Crystal	Symmetry	Case	experiment	Method	Remark	Result
MnGe(10-10) surface	#191	11.6 Å slab	-	HISS	doubtful	electron work function 4.43 eV
Ga2In3Y3N8	#6	neutral Vac_{In} (site 3 of 3), 32-atom simulation cell, with respect to the elemental phases	-	DFT-HSE06	doubtful: it includes the strain energy of another functional's geometry	formation energy 6.05 eV
Pt2B	#194	Li_{Pt}, 1 out of 16	-	LAK	doubtful: it includes the strain energy of another functional's geometry	ΔE_sub -1.10 eV
Sn4Cu3AgCa2	#21	Zr_{Ca}, 1 out of 6	-	DFT-PBEsol	doubtful	ΔE_sub 1.37 eV
Pb3O4	#55	Ge_{Pb} (site 2 of 2), 1 out of 12	-	DFT-PBEsol	-	ΔE_sub 0.06 eV
Mn3V2Ta	#123	-	-	MACE-MPA-0 (machine-learned potential)	-	B0 248 GPa
rock salt GaTe	#225	S_{Te}, 1 out of 27	-	N12	doubtful	ΔE_sub -0.20 eV
ordered GeS1.5Se0.5	-	2D sheet	-	r2SCAN+rVV10	doubtful: it includes the strain energy of another functional's geometry	E_form -0.23 eV per atom
Ca3SiO	#74	Ti_{Ca} (11-fold site), 1 out of 18	-	DFT-r2SCAN	-	net magnetic moment of the simulation cell (spin only) 2 Bohr magnetons; largest atomic spin magnetic moment 1.253 Bohr magnetons
Ti2FePtSb2	I-42d	(110) surface, 8.5 Å film	-	r2SCAN+rVV10	-	surface energy 1.93 J/m^2
fergusonite NbYO4	#15	In_{Nb}, 1 out of 4	undoped NbYO4 (C2/c): optical gap 4.4 eV (luminescence excitation spectrum)	DSH	doubtful	theoretical largest spacing between adjacent energy levels near the Fermi level 3.739 eV
BiTl2LaSe4	#10	neutral Bi_{Tl} (site 1 of 2), 32-atom simulation cell, with respect to the elemental phases	-	DFT-HSE06	doubtful: it includes the strain energy of another functional's geometry	formation energy 2.06 eV
Mo2TiWS8	#156	Cr_{Mo} (site 1 of 2), 1 out of 6	-	r2SCAN+D3(BJ)	-	ΔE_sub 1.21 eV
Al2O3(010) surface	#15	11.5 Å slab	Al2O3 (amorphous): electron affinity 3 eV	r2SCAN+D3(BJ)-ATM	-	conduction band minimum below the vacuum level 3.07 eV
Ga2Ba4O	#11	Al_{Ga} (7-fold site), 1 out of 8	-	DFT-HSE06	doubtful: it includes the strain energy of another functional's geometry	ΔE_sub 0.43 eV
NiAs-type MgTe	-	vanadium-on-Mg substitution, 1 out of 36	undoped MgTe (phase not stated): band gap 3.6 eV	DD-r2SCANH	doubtful: the step to a band edge, which was taken from another method's bands, may not hold here	theoretical largest spacing between adjacent energy levels near the Fermi level 1.811 eV; theoretical energy separation between the highest filled and lowest empty states 1.811 eV